Simulation summary

| Formula | Symmetry | Case | Functional | Magnetic moment per atom [μ_B/atom] |
|---|---|---|---|---|
| AsBaNi2P | P4mm | under uniaxial strain of -0.8% in the [110] direction | GGA-PBE | 0.1 |
| vanadium monoxide | Pm-3m | constrained to the NbO lattice | r²SCAN+rVV10 | 0.2 |